Simulation summary

Q: What does r2SCAN+rVV10 give for Y5In2Te2 (Cmce) (remark: metallic, and in good metals electrons carry most of the heat)?
A: The bulk over shear modulus is 1.97, the longitudinal sound speed is 4.20 km/s, the transverse sound speed is 2.31 km/s, the mean sound speed is 2.58 km/s, the Debye temperature is 252 K and the minimum lattice thermal conductivity is 0.53 W/(m K).

Task: estimate the r2SCAN+rVV10 result for GaTeSe2 (P1).
Answer: bulk over shear modulus 1.86, longitudinal sound speed 2.51 km/s, transverse sound speed 1.40 km/s, mean sound speed 1.56 km/s, Debye temperature 150 K and minimum lattice thermal conductivity 0.31 W/(m K)

Task: estimate the r2SCAN meta-GGA result for YMg16Al12 (I-43m) (remark: metallic, and in good metals electrons carry most of the heat).
Answer: bulk over shear modulus 2.29, longitudinal sound speed 6.19 km/s, transverse sound speed 3.25 km/s, mean sound speed 3.63 km/s, Debye temperature 400 K and minimum lattice thermal conductivity 0.96 W/(m K)

Q: What does r2SCAN meta-GGA give for BSb6Zr10 (P-31m, #162) (remark: metallic, and in good metals electrons carry most of the heat)?
A: The bulk over shear modulus is 1.94, the longitudinal sound speed is 5.19 km/s, the transverse sound speed is 2.87 km/s, the mean sound speed is 3.20 km/s, the Debye temperature is 344 K and the minimum lattice thermal conductivity is 0.79 W/(m K).

Q: What does r2SCAN meta-GGA give for Zr3ZnAl3 (C2/m) (remark: metallic, and in good metals electrons carry most of the heat)?
A: The bulk over shear modulus is 1.81, the longitudinal sound speed is 6.07 km/s, the transverse sound speed is 3.43 km/s, the mean sound speed is 3.81 km/s, the Debye temperature is 427 K and the minimum lattice thermal conductivity is 1.0 W/(m K).

Task: estimate the r2SCAN+rVV10 result for C12H14N4S2 (P-1, #2).
Answer: bulk over shear modulus 2.23, longitudinal sound speed 3.63 km/s, transverse sound speed 1.93 km/s, mean sound speed 2.15 km/s, Debye temperature 298 K and minimum lattice thermal conductivity 0.90 W/(m K)

Q: What does r2SCAN meta-GGA give for P2Sc5 (P-1, #2) (remark: metallic, and in good metals electrons carry most of the heat)?
A: The bulk over shear modulus is 1.93, the longitudinal sound speed is 6.15 km/s, the transverse sound speed is 3.40 km/s, the mean sound speed is 3.79 km/s, the Debye temperature is 413 K and the minimum lattice thermal conductivity is 0.97 W/(m K).

Task: estimate the r2SCAN meta-GGA result for P2V (C2/m, #12) (remark: metallic, and in good metals electrons carry most of the heat).
Answer: bulk over shear modulus 1.23, longitudinal sound speed 8.53 km/s, transverse sound speed 5.33 km/s, mean sound speed 5.87 km/s, Debye temperature 732 K and minimum lattice thermal conductivity 1.9 W/(m K)

Task: estimate the r2SCAN meta-GGA result for C3GaNb2Ti2 (P63/mmc, #194) (remark: metallic, and in good metals electrons carry most of the heat).
Answer: bulk over shear modulus 1.42, longitudinal sound speed 7.78 km/s, transverse sound speed 4.69 km/s, mean sound speed 5.19 km/s, Debye temperature 666 K and minimum lattice thermal conductivity 1.8 W/(m K)

Task: estimate the r2SCAN meta-GGA result for IrSi (P21/c, #14) (remark: metallic, and in good metals electrons carry most of the heat).
Answer: bulk over shear modulus 2.13, longitudinal sound speed 5.24 km/s, transverse sound speed 2.82 km/s, mean sound speed 3.15 km/s, Debye temperature 390 K and minimum lattice thermal conductivity 1.1 W/(m K)

Task: estimate the r2SCAN+rVV10 result for Cl6RbTl5 (C2/m, #12).
Answer: bulk over shear modulus 3.38, longitudinal sound speed 2.43 km/s, transverse sound speed 1.12 km/s, mean sound speed 1.26 km/s, Debye temperature 118 K and minimum lattice thermal conductivity 0.25 W/(m K)

Task: estimate the r2SCAN+rVV10 result for MoTa2Te6 (C2/m, #12) (remark: metallic, and in good metals electrons carry most of the heat).
Answer: bulk over shear modulus 1.67, longitudinal sound speed 2.83 km/s, transverse sound speed 1.63 km/s, mean sound speed 1.81 km/s, Debye temperature 180 K and minimum lattice thermal conductivity 0.38 W/(m K)

Q: What does r2SCAN+U give for Al2CoO4 spinel?
A: The bulk over shear modulus is 2.11, the longitudinal sound speed is 8.84 km/s, the transverse sound speed is 4.77 km/s, the mean sound speed is 5.32 km/s, the Debye temperature is 748 K and the minimum lattice thermal conductivity is 2.3 W/(m K).

Q: What does r2SCAN meta-GGA give for ZrFeP (Pnma) (remark: metallic, and in good metals electrons carry most of the heat)?
A: The bulk over shear modulus is 1.55, the longitudinal sound speed is 6.59 km/s, the transverse sound speed is 3.88 km/s, the mean sound speed is 4.30 km/s, the Debye temperature is 525 K and the minimum lattice thermal conductivity is 1.3 W/(m K).

Task: estimate the r2SCAN meta-GGA result for Ga2PtZr (Cmcm, #63) (remark: metallic, and in good metals electrons carry most of the heat).
Answer: bulk over shear modulus 2.33, longitudinal sound speed 4.82 km/s, transverse sound speed 2.52 km/s, mean sound speed 2.82 km/s, Debye temperature 328 K and minimum lattice thermal conductivity 0.84 W/(m K)

Task: estimate the r2SCAN meta-GGA result for Au4Si (I-42m) (remark: metallic, and in good metals electrons carry most of the heat).
Answer: bulk over shear modulus 4.55, longitudinal sound speed 3.25 km/s, transverse sound speed 1.34 km/s, mean sound speed 1.52 km/s, Debye temperature 172 K and minimum lattice thermal conductivity 0.48 W/(m K)

Task: estimate the r2SCAN meta-GGA result for B6CrHf2 (P6/mmm, #191) (remark: metallic, and in good metals electrons carry most of the heat).
Answer: bulk over shear modulus 1.06, longitudinal sound speed 7.61 km/s, transverse sound speed 4.92 km/s, mean sound speed 5.40 km/s, Debye temperature 763 K and minimum lattice thermal conductivity 2.2 W/(m K)

Q: What does r2SCAN+rVV10 give for C10H8MnN14 (P-1)?
A: The bulk over shear modulus is 2.57, the longitudinal sound speed is 3.62 km/s, the transverse sound speed is 1.83 km/s, the mean sound speed is 2.06 km/s, the Debye temperature is 275 K and the minimum lattice thermal conductivity is 0.82 W/(m K).

Task: estimate the r2SCAN meta-GGA result for Al4GaZn7 (P-3m1, #164) (remark: metallic, and in good metals electrons carry most of the heat).
Answer: bulk over shear modulus 3.18, longitudinal sound speed 4.60 km/s, transverse sound speed 2.16 km/s, mean sound speed 2.44 km/s, Debye temperature 293 K and minimum lattice thermal conductivity 0.81 W/(m K)

Task: estimate the r2SCAN meta-GGA result for ScPd4Au (Cmmm) (remark: metallic, and in good metals electrons carry most of the heat).
Answer: bulk over shear modulus 2.67, longitudinal sound speed 4.57 km/s, transverse sound speed 2.29 km/s, mean sound speed 2.56 km/s, Debye temperature 304 K and minimum lattice thermal conductivity 0.81 W/(m K)

Task: estimate the r2SCAN meta-GGA result for Al2NbO9Sr3 (P-3m1, #164) (remark: metallic, and in good metals electrons carry most of the heat).
Answer: bulk over shear modulus 1.66, longitudinal sound speed 7.78 km/s, transverse sound speed 4.50 km/s, mean sound speed 4.99 km/s, Debye temperature 657 K and minimum lattice thermal conductivity 1.8 W/(m K)

Q: What does r2SCAN+U give for O8V3Zn2 (R-3m, #166)?
A: The bulk over shear modulus is 2.90, the longitudinal sound speed is 6.98 km/s, the transverse sound speed is 3.39 km/s, the mean sound speed is 3.81 km/s, the Debye temperature is 513 K and the minimum lattice thermal conductivity is 1.6 W/(m K).

Q: What does r2SCAN meta-GGA give for CoCuNiS4 (Imma, #74) (remark: metallic, and in good metals electrons carry most of the heat)?
A: The bulk over shear modulus is 2.27, the longitudinal sound speed is 6.24 km/s, the transverse sound speed is 3.29 km/s, the mean sound speed is 3.68 km/s, the Debye temperature is 442 K and the minimum lattice thermal conductivity is 1.2 W/(m K).

Q: What does r2SCAN meta-GGA give for Ag5Au4Pd (P4/mmm, #123) (remark: metallic, and in good metals electrons carry most of the heat)?
A: The bulk over shear modulus is 4.31, the longitudinal sound speed is 3.50 km/s, the transverse sound speed is 1.47 km/s, the mean sound speed is 1.67 km/s, the Debye temperature is 193 K and the minimum lattice thermal conductivity is 0.54 W/(m K).

Q: What does r2SCAN+U give for Co7(TeO3)4Br6 (C2/c)?
A: The bulk over shear modulus is 2.00, the longitudinal sound speed is 3.38 km/s, the transverse sound speed is 1.85 km/s, the mean sound speed is 2.06 km/s, the Debye temperature is 231 K and the minimum lattice thermal conductivity is 0.56 W/(m K).

Q: What does r2SCAN meta-GGA give for Cr2Se2Te (Immm, #71) (remark: metallic, and in good metals electrons carry most of the heat)?
A: The bulk over shear modulus is 1.81, the longitudinal sound speed is 4.27 km/s, the transverse sound speed is 2.41 km/s, the mean sound speed is 2.68 km/s, the Debye temperature is 280 K and the minimum lattice thermal conductivity is 0.62 W/(m K).

Task: estimate the r2SCAN meta-GGA result for GeMnO (Imm2, #44) (remark: metallic, and in good metals electrons carry most of the heat).
Answer: bulk over shear modulus 2.40, longitudinal sound speed 4.59 km/s, transverse sound speed 2.38 km/s, mean sound speed 2.66 km/s, Debye temperature 327 K and minimum lattice thermal conductivity 0.89 W/(m K)

Q: What does r2SCAN meta-GGA give for As2GeSY4 (P2/m, #10) (remark: metallic, and in good metals electrons carry most of the heat)?
A: The bulk over shear modulus is 1.49, the longitudinal sound speed is 5.36 km/s, the transverse sound speed is 3.19 km/s, the mean sound speed is 3.53 km/s, the Debye temperature is 364 K and the minimum lattice thermal conductivity is 0.78 W/(m K).

Task: estimate the r2SCAN meta-GGA result for AuMg3Pd2 (P4/mmm, #123) (remark: metallic, and in good metals electrons carry most of the heat).
Answer: bulk over shear modulus 3.65, longitudinal sound speed 4.08 km/s, transverse sound speed 1.83 km/s, mean sound speed 2.06 km/s, Debye temperature 242 K and minimum lattice thermal conductivity 0.67 W/(m K)

Task: estimate the r2SCAN meta-GGA result for Al16Ir7Mg6 (Fm-3m, #225) (remark: metallic, and in good metals electrons carry most of the heat).
Answer: bulk over shear modulus 2.03, longitudinal sound speed 5.79 km/s, transverse sound speed 3.15 km/s, mean sound speed 3.52 km/s, Debye temperature 417 K and minimum lattice thermal conductivity 1.1 W/(m K)

Task: estimate the r2SCAN+rVV10 result for As3La8Se4Te (R-3m, #166) (remark: metallic, and in good metals electrons carry most of the heat).
Answer: bulk over shear modulus 1.81, longitudinal sound speed 4.43 km/s, transverse sound speed 2.50 km/s, mean sound speed 2.78 km/s, Debye temperature 268 K and minimum lattice thermal conductivity 0.55 W/(m K)

Q: What does r2SCAN meta-GGA give for BInScZr2 (P4/mmm, #123) (remark: metallic, and in good metals electrons carry most of the heat)?
A: The bulk over shear modulus is 1.28, the longitudinal sound speed is 6.14 km/s, the transverse sound speed is 3.80 km/s, the mean sound speed is 4.19 km/s, the Debye temperature is 458 K and the minimum lattice thermal conductivity is 1.0 W/(m K).